First-principles data

low-cristobalite SiO₂(101) (single-silanol coverage: 4.9 nm⁻²), band of the bend of CH bonded to two C and Ir (mixed with the C-C stretch of CH2 bonded to two C; the 5th highest in wavenumber of 8 such; 2 modes per cell) at the reacting site after the step O-H* + Ir(EtCp)(cod) → O-Ir(cod)* + EtCpH (cod = 1,5-cyclooctadiene), cell area 1.6 nm²
functional: r2SCAN+rVV10
remark: such values missed their lab check in r2SCAN+rVV10; the product may have lower forms
harmonic wavenumber of the band's lowest mode: 985 cm-1
harmonic wavenumber of the band's highest mode: 991 cm-1

otherwise clean Si(001)-2×1 with a top layer of Ge, band of the bend of GeH bonded to Ge and two Si (2 modes per cell) at the reacting site after the step SiH2* → SiH* + H* (bridging neighbouring atoms of two dimers in one row (Ge and Ge)), cell area 2.4 nm²
functional: r2SCAN+rVV10
remark: the product may have lower forms
harmonic wavenumber of the band's lowest mode: 554 cm-1
harmonic wavenumber of the band's highest mode: 575 cm-1